PBEsol on rescaled r²SCAN geometries run on AlIr [Pm-3m, cubic], N_i defect, N2 partial pressure of 1 bar, provided no compound precipitates (remark: not checked against measurements; the real crystal is probably full of vacancies, unlike this ideal one) finished: base-10 logarithm of the solid solubility of nitrogen at 100 °C in atoms per matrix atom = -43.6, base-10 logarithm of the solid solubility of nitrogen at 400 °C in atoms per matrix atom = -25.8, base-10 logarithm of the solid solubility of nitrogen at 800 °C in atoms per matrix atom = -17.5
r²SCAN+rVV10 on rescaled r²SCAN geometries run on Mo [Im-3m], interstitial N, under 1 bar of N2, if no compound forms (remark: the same calculation in r2SCAN missed its lab check on heats of solution) finished: base-10 logarithm of the solid solubility of nitrogen at 100 °C in atoms per matrix atom = -10.3, base-10 logarithm of the solid solubility of nitrogen at 400 °C in atoms per matrix atom = -7.4, base-10 logarithm of the solid solubility of nitrogen at 800 °C in atoms per matrix atom = -6.1